| Compound | Symmetry | Method | ρ [g/cm³] | Signed distance to the hull of all other phases (positive above) [meV per atom] | Atomization energy per atom [eV per atom] |
|---|---|---|---|---|---|
| LiBiO3 | Pnma, no. 62 | r²SCAN | 7.55 | 43 | 3.78 |